Simulation summary

crystal & space group & system & functional & remark & result \\
\hline
α-Al$_{2}$O$_{3}$ & - & defect pair of a substitutional hafnium impurity at the aluminum site and a substitutional nitrogen impurity at the oxygen site (Hf$_{Al}$–N$_{O}$), charge -1, spin 1/2, about C1 symmetry, nucleus: Al with 6 O at 1.81 to 1.99 Å, 3.58 Å from the atom with the most spin & HSE & - & ²⁷Al C$_{Q}$ -4.33 MHz; η$_{EFG}$ 0.51; Voronoi spin population of the atom 0.004 electrons; local s-channel spin population (PAW-sphere projection) 0.002 electrons; PAW-sphere p spin population of the atom 0.001 electrons; integrated d spin density inside the atomic PAW sphere 0.001 electrons \\
h-BN & P63/mmc & Al on B's site next to B on N's site, at the measured lattice, charge +3, spin 1/2, about Cs symmetry, nucleus: Al with 3 N at 1.98 to 1.99 Å and 1 B at 2.13 Å, part of the defect, 2.13 Å from the atom with the most spin & r2SCAN on HSE06 geometries & - & ²⁷Al C$_{Q}$ 10.3 MHz; Voronoi spin population of the atom 0.111 electrons \\
AlN & - & defect pair of a substitutional scandium impurity at the aluminum site and a substitutional zirconium impurity at the aluminum site (Sc$_{Al}$–Zr$_{Al}$), charge -1, spin 1, about Cs symmetry, nucleus: Al with 4 N at 1.80 to 1.91 Å, 3.2 Å from the atom with the most spin, mean of 2 alike & r2SCAN on HSE06 geometries & - & ²⁷Al C$_{Q}$ -4.36 MHz; Voronoi spin population of the atom 0.012 electrons \\
4H-SiC & P6$_{3}$mc, #186 & defect pair of a substitutional aluminum impurity at the silicon site and a substitutional chlorine impurity at the carbon site (Al$_{Si}$–Cl$_{C}$), 4H polytype, charge +1, spin 1/2, on the hexagonal site of C and the hexagonal site of Si, about Cs symmetry, nucleus: Al with 3 C at 1.91 Å and 1 Cl at 2.30 Å, part of the defect, 3.88 Å from the atom with the most spin & DD-PBE0 on HSE06 geometries & - & ²⁷Al C$_{Q}$ 29.0 MHz; Voronoi spin population of the atom 0.000 electrons \\
cubic diamond (C) & - & defect pair of a substitutional aluminum impurity and a substitutional nitrogen impurity (Al$_{C}$–N$_{C}$), charge +1, spin 1/2, about Cs symmetry, nucleus: Al with 1 N at 1.76 Å and 3 C at 1.76 to 1.80 Å, part of the defect, 1.79 Å from the atom with the most spin & DD-PBE0 on HSE06 geometries & probably depends on the cell's size & ²⁷Al C$_{Q}$ -16.7 MHz; Voronoi spin population of the atom 0.049 electrons \\